Simulation summary

crystal, symmetry, system, functional, γ_surf [J m-2]
Ir₄Rh₄Ni (110), "I4/mmm, tetragonal", 11.3 Å slab, PBEsol, 2.9
YB6, Pm-3m, "(110) surface, 8.6 Å film", r2SCAN, 2.9